{"formula": "GeS (germanium(II) sulfide)", "case": "ultrathin sheet, uniaxial Δa/a0 = -0.75%, with a the shortest lattice vector", "xc": "HSE06@PBE", "valence band maximum below the vacuum level [eV]": 5.59}
{"formula": "Sb2SeTe2", "case": "sheet, +0.75% uniaxial strain along a shortest lattice vector", "xc": "DFT (r2SCAN)", "remark": "doubtful", "valence band maximum below the vacuum level [eV]": 5.12}
{"formula": "As4S3Se3", "case": "sheet, +1% biaxial strain in its plane", "xc": "HSE06@PBE", "remark": "doubtful", "valence band maximum below the vacuum level [eV]": 5.69}
{"formula": "MoS3 (molybdenum(VI) sulfide)", "case": "ultrathin sheet, uniaxial Δa/a0 = +0.75%, with a the shortest lattice vector", "xc": "hybrid DFT (HSE06)", "remark": "doubtful: the cells may differ in a second way, such as a distortion that only some of them made, so their differences needn't come from the stated change", "valence band maximum below the vacuum level [eV]": 7.12}
{"formula": "Mo2Te3S", "case": "sheet, +4.8% biaxial strain in its plane", "xc": "r2SCAN+SOC", "remark": "doubtful", "valence band maximum below the vacuum level [eV]": 4.77}
{"formula": "BP", "case": "sheet", "xc": "WC", "valence band maximum below the vacuum level [eV]": 5.21}
{"formula": "SnS (stannous sulfide)", "case": "ultrathin sheet, lattice fixed to that of SnSe", "xc": "DFT (PBEsol)", "valence band maximum below the vacuum level [eV]": 4.91}
{"formula": "BiSnSbTe4", "case": "ultrathin sheet, biaxial in-plane strain ε = -3%", "xc": "DFT (PBE)", "valence band maximum below the vacuum level [eV]": 4.73}
{"formula": "BiSbSeTe2", "case": "ultrathin sheet, uniaxial Δa/a0 = +1.5%, with a the shortest lattice vector", "xc": "DFT (r2SCAN)", "valence band maximum below the vacuum level [eV]": 5.32}
{"formula": "GaAsP2", "case": "sheet, -0.75% uniaxial strain along a shortest lattice vector", "xc": "WC", "remark": "doubtful", "valence band maximum below the vacuum level [eV]": 5.39}
{"formula": "CaH2O2", "case": "ultrathin sheet, lattice fixed to that of CdH2O2", "xc": "LDA+U", "valence band maximum below the vacuum level [eV]": 5.11}
{"formula": "ZrSSe", "case": "sheet", "xc": "DFT (PBEsol)", "remark": "doubtful", "valence band maximum below the vacuum level [eV]": 5.74}